free pair of neutral niobium atoms, zero of energy at infinitely separated atoms, lowest electronic state obtained by scalar-relativistic r2SCAN (remark: not checked against measurements) => V(r = 0.3 Å) 10168.8 eV, V(r = 0.35 Å) 6868.3 eV, V(r = 0.4 Å) 4893.1 eV, V(r = 0.45 Å) 3447.9 eV, V(r = 0.5 Å) 2467.9 eV, V(r = 0.6 Å) 1372.8 eV
neutral C atom interacting with a neutral Zn atom in vacuum, zero of energy at infinitely separated atoms, lowest electronic state obtained by scalar-relativistic MP2 (remark: not checked against measurements) => V(r = 0.4 Å) 736.0 eV, V(r = 0.45 Å) 529.4 eV, V(r = 0.5 Å) 377.9 eV, V(r = 0.6 Å) 200.9 eV, V(r = 0.7 Å) 114.5 eV, V(r = 0.8 Å) 68.99 eV